DFT results

compound & symmetry & system & theory & remark & calculated energy band gap [eV] & observed \\
\hline
Zn3Se2 & P4mm & - & GGA-PBE & doubtful: it relaxed to a cell whose proportions differ from the given one's by over 8% & 1.2 & - \\
3C-SiC & F-43m & +3% biaxial strain in the (111) plane & GW (G₀W₀@PBE) & - & 2.0 & unstrained SiC (3C, zincblende, F-43m): band gap = 2.4 eV (298 K) \\
TaNbW$_2$ & P2/m & - & SCAN & - & 0.0 & - \\
Ti2PbC & P63/mmc & - & GGA-PBEsol & - & 0.0 & - \\